First-principles data

gas-phase protolysis TaH3Cp2 + HCl → TaH2Cp2Cl + H2 by ωB97M-V//ωB97X-D3(BJ) (remark: this method missed its lab check on transition metals' reaction enthalpies) → reaction enthalpy at 298 K -72.8 kJ/mol, Gibbs energy of reaction at 100 °C and 1 bar -65.2 kJ/mol, Gibbs energy of reaction at 200 °C and 1 bar -63.3 kJ/mol, Gibbs energy of reaction at 300 °C and 1 bar -61.6 kJ/mol, Gibbs energy of reaction at 400 °C and 1 bar -60.0 kJ/mol